At the HSE06 hybrid DFT level, Sn-site Mo in cassiterite (tin(IV) oxide) (charge 0, spin 1, about C2h symmetry, nucleus: Sn with 6 O at 2.06 to 2.09 Å, 3.72 Å from the atom with the most spin, mean of 4 alike) (remark: the isotropic part lacks core polarization) shows a principal ¹¹⁹Sn hyperfine value (smallest in size) of -98.4 MHz, a principal ¹¹⁹Sn hyperfine value (middle in size) of -98.5 MHz and a principal ¹¹⁹Sn hyperfine value (largest in size) of -109 MHz.
At the PW6B95-D3(BJ)//ωB97X-D3(BJ) level, the pre-reaction complex of the gas-phase protolysis Hf(OH)2Cl2 + H2O → Hf(OH)3Cl + HCl (2S+1 = 1) (remark: not checked against measurements) shows an enthalpy at 298 K relative to the separated reactants of -57.5 kJ/mol.